Simulation summary

1. Cu2GeSeTe2 (Imm2), (100) surface, 6.4 Å film: r²SCAN (remark: doubtful) density of states within about 0.2 eV of the Fermi level 0.241 states/eV per atom
2. rhombohedral BaNiGe2 (R-3m), (11-20) surface plane, 6.1 Å slab: HSE density of states within about 0.2 eV of the Fermi level 0.479 states/eV per atom
3. AgSn5Sb4 (I4/mmm), (100) surface, 12.0 Å film: GGA-PBEsol density of states within about 0.2 eV of the Fermi level 0.433 states/eV per atom
4. orthorhombic ZrMoSi (Pnma), (001) surface plane, 16.3 Å slab: r²SCAN density of states within about 0.2 eV of the Fermi level 0.542 states/eV per atom
5. YPt2In, (010) film, about 9 Å thick (on the ordered crystal's own axes), with Cd for the outermost In: HSE density of states within about 0.2 eV of the Fermi level 0.429 states/eV per atom
6. monoclinic Ca3Ga4Si2 (C2/m), (001) surface plane, 16.5 Å slab: r2SCAN+D3(BJ)-ATM density of states within about 0.2 eV of the Fermi level 0.252 states/eV per atom
7. Ti2ZnAl3, (100) film, about 8 Å thick (on the ordered crystal's own axes), with In for the outermost Al: r²SCAN density of states within about 0.2 eV of the Fermi level 0.577 states/eV per atom
8. CaNbRh2, (110) film, about 9 Å thick (on the ordered crystal's own axes), with Li for the outermost Ca: HISS density of states within about 0.2 eV of the Fermi level 0.670 states/eV per atom